crystal & space group & method & remark & result \\
\hline
ThEr$_3$Na$_3$Te$_8$ & R$\bar{3}$m & r2SCAN+rVV10 & - & nearest neighbours (Er–Te) 3.05 Å; nearest neighbours (Th–Te) 3.14 Å; nearest neighbours (Na–Te) 3.21 Å \\
AuNi$_5$Se$_8$ & F$\bar{4}$3m & DFT-r2SCAN & - & log moment slope with log volume 4.86; hydrostatic bulk modulus 85.7 GPa \\
Be$_2$KP$_3$O$_{10}$ & C2/c & DFT-HSE06 & - & calculated band gap 7.63 eV \\
henmilite (Ca2Cu[B(OH)4]2(OH)4) & - & r2SCAN+U & - & quadrupole coupling size (Cu) 37.3 MHz; highest NQR line (Cu) 18.7 MHz; field gradient Vzz (B) -0.121 ×10²¹ V/m²; field gradient's asymmetry (B) 0.91; quadrupole coupling size (B) 0.119 MHz; highest NQR line (B) 0.067 MHz \\
Ga$_2$InAg$_3$ & Pmmn & DFT-r2SCAN & - & width of hyperbolic range 0.00 eV; mean interband ε2 from 800 to 2500 nm 50 \\
ScCd$_2$RbBr$_8$ & C2/m & r2SCAN+rVV10 & - & calculated least direct gap 2.77 eV \\
YCrC2 & P63/mmc & DFT-r2SCAN & - & plasma frequency 3.03 eV; rms Fermi velocity 3.33 ×10⁵ m/s; resistivity times mean free path 18.5 ×10⁻¹⁶ Ω m²; lowest plasma frequency 2.44 eV; highest plasma frequency 3.28 eV; resistivity times mean free path along best axis 15.4 ×10⁻¹⁶ Ω m² \\
Pt$_6$CrW & P4/mmm & DFT-r2SCAN & - & bulk modulus 256 GPa \\
BiInSe2 & R3m & r2SCAN+rVV10 & - & gap slope with pressure -195 meV/GPa; calculated gap slope with log volume 5.62 eV; calculated least direct gap slope with log volume 5.62 eV; hydrostatic bulk modulus 28.8 GPa \\
Ba6Ga2O & P21/c & DFT-r2SCAN & - & elastic constant (C11) 36.9 GPa; elastic constant (C12) 12.2 GPa; elastic constant (C13) 14.0 GPa; elastic constant (C22) 24.6 GPa; elastic constant (C23) 12.1 GPa; elastic constant (C33) 31.2 GPa \\
InTiPd$_2$ & P4/mmm & DFT-r2SCAN & - & mean Bader basin volume (Pd) 19.6 Å³; mean Bader basin volume (Ti) 9.8 Å³; mean Bader basin volume (In) 17.9 Å³ \\
C$_{12}$H$_{18}$Mn$_3$N$_4$O$_{18}$ & P$\bar{1}$ & r2SCAN+U+rVV10 & - & formation energy -0.95 eV per atom \\
AuRhMg$_2$ & Fm$\bar{3}$m & DFT-r2SCAN & - & absorption of a small sphere in water (400 to 700 nm) 22 μm²/μm³; absorption of a small sphere in water (700 to 1350 nm) 5.3 μm²/μm³ \\
SnIn$_2$Au$_8$ & Immm & DFT-r2SCAN & - & mean interband ε2 from 800 to 2500 nm 64 \\
AlAu$_8$Cu$_2$ & C2/m & DFT-r2SCAN & - & elastic constant (C46) 12.8 GPa \\
Ni6ZnGa5 & Cmmm & DFT-r2SCAN & - & interband ε2 (0.5 eV) 8.3; interband ε2 (0.75 eV) 2.8; interband ε2 (1 eV) 2.8; interband ε2 (1.25 eV) 4.7; interband ε2 (1.5 eV) 6.1; interband ε2 (2 eV) 8.4 \\
Pd$_2$Ta$_5$ & I4/mmm & DFT-r2SCAN & - & states at Fermi level with spin-orbit coupling 0.82 per eV per atom \\
AlLa$_3$O & Pm$\bar{3}$m & r2SCAN+rVV10 & metallic, and in good metals electrons carry most of the heat & electronic thermal conductivity by Wiedemann Franz at 300 K (r2SCAN) 32 W/(m K); bulk over shear modulus 1.73; longitudinal sound speed 4.63 km/s; transverse sound speed 2.65 km/s; mean sound speed 2.94 km/s; Debye temperature 298 K; minimum lattice thermal conductivity 0.64 W/(m K) \\
Ti$_6$CoN$_4$ & Cmcm & DFT-r2SCAN & - & states at the Fermi level 0.48 per eV per atom \\
PdGeF6 & R-3 & DFT-HSE06 & - & calculated least direct gap 4.36 eV \\
Ca3AgSi3 & C2/m & DFT-r2SCAN & - & shear modulus 42.8 GPa; Young's modulus 103 GPa; Poisson ratio 0.20; density 3.28 g/cm³; hydrostatic bulk modulus 57.7 GPa; universal anisotropy index 0.13 \\
Ni$_2$BaSb$_2$ & C2/m & DFT-r2SCAN & - & volume 23.2 Å³ per atom \\
Al$_3$InZn$_4$Ca$_2$ & P$\bar{4}$m2 & DFT-r2SCAN & - & interband ε2 (0.5 eV) 21; interband ε2 (0.75 eV) 19; interband ε2 (1 eV) 15; interband ε2 (1.25 eV) 12; interband ε2 (1.5 eV) 14; interband ε2 (2 eV) 22 \\
Mg2FeRuAs2 & C2/m & DFT-r2SCAN & - & electrons per atom (filled shells, Fe 3d) 6.7; band centre from the Fermi level (filled shells, Fe 3d) -3.20 eV; electrons per atom (filled shells, Ru 4d) 7.6; band centre from the Fermi level (filled shells, Ru 4d) -2.67 eV; electrons per atom (filled shells, As 4s) 1.7; band centre from the Fermi level (filled shells, As 4s) -12.30 eV \\